DFT results

Formula  Symmetry  Case  Theory  Remark  Result
an O vacancy near the interface of HfO2/SiO2 on Si(001)  -  4.6 Å into the amorphous HfO2 from interface 3, the second interface of SiO2 with HfO2, at a site bonded to 3 Hf  r2SCAN  one site in one model; shallow levels aren't counted; includes a wider rearrangement of the stack; a lower structure may be missing  stable charge with the Fermi level at the VBM of Si 2 e; stable charge with the Fermi level at the CBM of Si 0.00 e
C  Fd-3m  O on C's site at the Lomer edge dislocation, Burgers vector 1/2⟨110⟩, line along ⟨110⟩, glide plane (001), core structure: 5/7 ring, one defect per 10.1 Å of line  dielectric-dependent r²SCAN hybrid on r²SCAN geometries  the same calculation in r2SCAN missed its lab check in Si; the crystal between the cell's cores is strongly sheared  binding energy to the dislocation (positive if they attract, charge 0) 4.36 eV
α-quartz SiO2  P3221  P on Si's site next to interstitial H, net spin 0 μB at charge +2 and 1 μB at charge +1  HISS  it has rearranged away from the named sites; one charge is never the lowest (negative U); the pair isn't bound at some charges; one vibration describes it poorly; such values missed their lab check  Huang Rhys factor (charge +2, from the geometry of charge +1) 73; effective phonon energy (charge +2, along the +2/+1 configuration coordinate) 67 meV; effective phonon energy (charge +1, along the +2/+1 configuration coordinate) 40 meV
polar orthorhombic (Pca21) ZrO2 with La on 6.25% of the cation sites and Nb on 6.25% of the cation sites  -  (001) film at -2% biaxial strain, one quasi-random Zr28La2Nb2O64 cell, lowest unconstrained path found for polarization reversal in 32 formula units  LDA  not checked against measurements  switching barrier 10.2 meV per formula unit
tetragonal strontium titanate  -  Cr(Ti), net spin 2 μB at charge 0 and 3 μB at charge -1  r2SCAN  the carrier changes its orbital on the way; depends on the cell's size; may include a distortion of the host itself; such barriers missed their lab check, and real ones can be far lower  classical capture barrier from the configuration-coordinate curves (electron capture at charge 0) 0.05 eV; Marcus capture barrier (electron capture at charge 0) 0.06 eV; Marcus capture barrier (hole capture at charge -1) 0.00 eV
4H-silicon carbide  -  As(Si)-Cl(C) complex, on the hexagonal site of Si and the quasi-cubic site of C, net spin 0 μB at charge +2 and 1 μB at charge +1, in a metastable form at charge +1  HSE06  -  mass-weighted displacement ΔQ between the charge states (+2/+1) 1.56 amu^½ Å; largest displacement of an atom between the charge states (+2/+1) 0.27 Å
clean Ge(111)-(2×2) with adatoms  -  reaction PCl3(g) → PCl2* + Cl* (dissociative adsorption; PCl2 goes to the Ge adatom and Cl to the Ge rest atom) at an adatom and the nearest rest atom (bare Ge and bare Ge), 1.66 nm² cell  RPBE//r²SCAN+rVV10  not checked against measurements  adsorption energy before reaction (negative if bound) 0.27 eV; reaction energy (from the separated reactants to the product) -0.84 eV
BiSbTe3  No. 10  Au(i), an ordered alloy, with the pure elements as reservoirs  HSE06  an unsure finite-size correction; a lower state may be missing; not checked against measurements  formation energy with Fermi level in mid gap 0.68 eV; most stable charge with Fermi level in mid gap 1 e; formation energy with Fermi level at valence band top (charge +1) 0.36 eV
SiH4 adsorbed on Ru(10-15) precovered with 8.9 O per nm²  -  1.35 nm² cell  optB88-vdW//rev-vdW-DF2  the same calculation in rev-vdW-DF2 missed its lab check on clean surfaces; the layer rearranges into a higher form than its reference, and a lower one may exist; it may split as it lands; the search may have missed a lower arrangement of the layer  adsorption energy (negative if bound) -1.07 eV
a-In–Ga–Zn–O with cation ratio In:Ga:Zn = 4:1:1  -  In atom (bonded to 6 O at 2.07 to 2.49 Å), defect-free, quenched sample 7  r²SCAN with semicore states  such values missed their lab check, which had only other elements; a learned potential made the glass  quadrupole coupling C_Q of ¹¹⁵In 234 MHz
indium zinc oxide (amorphous, 1 In per 3 Zn)  -  O atom (bonded to 2 In and 1 Zn; 2.91 Å from the defect) at an O vacancy with one H 3.2 Å away (charge -1; as H on metal; the missing O was bonded to 4 Zn; the metals nearest to the vacant site are Zn at 1.5 Å, Zn at 1.6 Å, Zn at 2.0 Å, Zn at 2.7 Å and Zn at 3.2 Å)  HSE06 on r²SCAN geometries  such values missed their lab check; a learned potential made the glass; it may ionize in a larger cell; metals trap two of the electrons, and in HSE06 such forms are almost never as stable as charge +1  quadrupole coupling C_Q of ¹⁷O 5.73 MHz
InGaZnO4 (amorphous, quench rate = 3 K/ps)  -  O atom (bonded to 1 In and 2 Ga at 1.86 to 2.15 Å), defect-free, quenched sample 6  r²SCAN with semicore states  such values missed their lab check; a learned potential made the glass  quadrupole coupling C_Q of ¹⁷O 4.01 MHz
6-coordinate surface site on α-AlF3(01-12)  -  reaction Al* + 3 F* + 3 Hhfac(g) → Al vacancy + Al(hfac)3(g) + 3 HF(g) at a top Al atom (originally bonded to 6 F), 1.92 nm² cell  rev-vdW-DF2//r²SCAN+rVV10  r2SCAN+rVV10 missed its lab check on which materials etch  overall reaction energy per atom removed 3.59 eV
aqueous hydrolysis of Si(OH)3-OH at the Si–O linkage  -  4 further explicit waters, in pure water, associative path  PBE0-D3(BJ)/SMD//B3LYP-D4  this method missed its lab check; in ωB97M-V/SMD it lies below a neighboring minimum, so is no barrier from that side  Gibbs energy of the first transition state relative to the separated reactants (Si-O forms and H transfer, 25 °C) 74.7 kJ/mol; Gibbs energy of the second transition state relative to the separated reactants (2 H transfers, 25 °C) 80.3 kJ/mol
germanium telluride (GeTe)  No. 160  polar rhombohedral structure, in tension along [10-11], other stresses relaxed  r2SCAN  -  lowest phonon frequency (over a small supercell's wavevectors without the translations, negative if imaginary, at 12.5% tensile strain) 0.83 THz
a free-standing (111) film of 6 cation layers cut from cubic (fluorite, Fm-3m) CeO2  -  1×2 cell, bare, doped with 1 Hf for Ce per 102 Å² cell, dopants in the outermost cation layer  r²SCAN+rVV10  not checked against measurements  solution energy (taking up monoclinic HfO2 and giving off fluorite CeO2) 0.949 eV per Hf; change on doping in the vacuum-level step (face near the dopants minus far face) 0.03 eV
monoclinic ZrO2  P21/c  Ba on Zr's site, charge -1, spin 1/2, about C1 symmetry, nucleus: O with 3 Zr at 2.06 to 2.14 Å, 2.7 Å from the atom with the most spin  HSE06  this charge is never the stable one  net p spin on the atom (in its PAW sphere) 0.017 electrons
zinc-blende gallium arsenide  No. 216  Be(Ga)-V(As) complex, charge +2, atom: Be with 3 As at 2.21 Å, part of the defect  HSE06 ΔSCF on r²SCAN geometries  such values missed their lab check, which had only other elements; one k-point can split like atoms by about 0.3 eV  core-level Be 1s binding-energy shift (relative to Be on Ga's site at charge -1) 1.18 eV
a single Ag adatom on Au(111) under 1.5% of biaxial tension  -  -  transition-state theory on r²SCAN+rVV10  not checked against measurements; only a scale, as the barrier is under 3 kT  rate per path of hopping in the easiest direction (100 °C) 9.7e+10 s⁻¹; rate per path of hopping in the easiest direction (250 °C) 2.2e+11 s⁻¹; rate per path of hopping in the easiest direction (400 °C) 3.5e+11 s⁻¹
solid Zn(C8H14NO)2 (C8H14NO has SMILES CCCN=C(C)C=C(C)[O-])  -  molecular crystal, space group C2, 2 formula units per primitive cell  rev-vdW-DF2  this method missed its lab check on differences between like compounds; probably too high, as the crystal has no thermal expansion or disorder  sublimation entropy at 298 K and 1 bar 265 J/(mol K)
bilayer of H-MoSTe (S-Mo-Te from the bottom) in AbA BcB stacking  -  sites lettered from the bottom, anions in capitals  r²SCAN+rVV10  not checked against measurements; rough, as the gap is nearly or fully closed  computed band gap 0.01 eV
gas-phase ion-pair formation e⁻ + NbCl5(NHMe2) → NbCl5⁻ + HNMe2⁺ + e⁻  -  -  PBE0-D3(BJ)//ωB97X-D3(BJ)  not checked against measurements  thermochemical threshold energy at 0 K 6.05 eV
interstitial H near the interface of orthorhombic HfO2(100) on amorphous Al2O3  -  3.6 Å into the amorphous Al2O3 from interface 1, bonded to 1 O at charge +1, bonded to 2 Al at charge -1  HSE06  one site in one model; includes a wider rearrangement of the stack; this method missed its lab check; includes rebonding  mass-weighted displacement ΔQ between the charge states (+1/-1) 12.9 amu^½ Å
La/V co-doped tetragonal HfO2 (P42/nmc) with 3.12% La and 3.12% V on the cation sites  -  stress-free, one quasi-random Hf30LaVO64 cell  r²SCAN+rVV10  not checked against measurements; the tetragonal cell is distorted, and is tetragonal only on average  shortest edge of the pseudocubic cell 5.069 Å; middle edge of the pseudocubic cell 5.077 Å; longest edge of the pseudocubic cell 5.216 Å